DFT results

| crystal | system | functional | result |
|---|---|---|---|
| wurtzite gallium mononitride | Mg-Mn pair (Mg_Ga–Mn_Ga), net charge +1, S = 1 spin state, roughly Cs-symmetric | r2SCAN on HSE06 geometries | net spin on all the Ga atoms 0.11 electrons; net spin on all the Mg atoms 0.01 electrons; net spin on all the Mn atoms 1.96 electrons; net spin on all the N atoms -0.07 electrons |
| monoclinic gallium sesquioxide | Zn-H pair (Zn_Ga–Hᵢ), q = +1, S = 1/2, 4-fold coordinated Ga site with a mean O–Ga distance of 1.84 Å, approximate C1 symmetry | PBEsol on HSE06 geometries | net spin on all the Ga atoms -0.01 electrons; net spin on all the H atoms 0.00 electrons; net spin on all the O atoms 1.00 electrons; net spin on all the Zn atoms 0.01 electrons |
| cubic gallium monophosphide | N-vacancy pair (N_P–Va_Ga), charge state -1, S = 1, approximately C_3v symmetry | PBEsol on HSE06 geometries | net spin on all the Ga atoms 0.23 electrons; net spin on all the N atoms 0.01 electrons; net spin on all the P atoms 1.76 electrons |